First-principles data

r2SCAN+rVV10 gives (0001)-oriented wurtzite AlN between shorted (110)-oriented rhodium electrodes (8 cation layers, mismatch taken up by straining the fcc Rh, abrupt interfaces, no domain walls, layers counted from the electrode the polarization points away from) (remark: not checked against measurements) a density of states at the Fermi level in cation plane 7 of 0.0057 per eV per cation and a density of states at the Fermi level in cation plane 8 of 0.014 per eV per cation.

r2SCAN+rVV10 predicts that polar o-phase (Pca21) ZrO₂(001) with NiAl(110) top and bottom contacts shorted together (monodomain film of 8 cation layers, abrupt interfaces, NiAl in the CsCl structure strained to match it, cubic fluorite as the nonpolar reference, layer 1 at the tail of the polarization vector) (remark: not checked against measurements; the electrode is strained by up to 7.8%; an electrode reconstructed) has a density of states at the Fermi level in cation plane 7 of 0.0092 per eV per cation and a density of states at the Fermi level in cation plane 8 of 0.17 per eV per cation.